First-principles data

With RPBE + transition-state theory with a kT/h prefactor, we obtain for a dangling bond on a Si atom back-bonded to three Si, near the interface between SiO2 and Si-strained Si0.75Ge0.25(001) (0.8 Å into the Si0.75Ge0.25 from interface 2, total charge 0, reaction: Si• + H2O → Si-OH + H) (remark: one path at one site in one model; the bonds that change differ from those named; the released atom ends up bonded, not free; not checked against measurements) a decadic logarithm of the ZPVE-corrected rate constant of the reverse reaction in s⁻¹ at 125 °C of 3.7 and a decadic logarithm of the ZPVE-corrected rate constant of the reverse reaction in s⁻¹ at 400 °C of 7.7.
Calculations on HfI4 adsorbed on a full inhibitor layer of acetic acid (bound by AcOH + NH2* → C2H3O2* + NH3; 4.3 per nm²) on a-Si3N4 surface bearing 4.3 NH2 groups and 4.3 NH groups per nm² (1.16 nm² cell) with transition-state theory on r2SCAN+rVV10 (remark: not checked against measurements; one patch of a glass that a learned potential made; the slab has a lower form; with estimated vibrations) yield an Arrhenius Ea for molecular desorption at 250 °C of 1.44 eV, a base-10 logarithm of the Arrhenius A factor for non-dissociative desorption in s⁻¹ at 250 °C of 19.2, a log10(k_des/s⁻¹) for molecular desorption at 150 °C of 2.1, a log10(k_des/s⁻¹) for molecular desorption at 250 °C of 5.4 and a log10(k_des/s⁻¹) for molecular desorption at 350 °C of 7.6.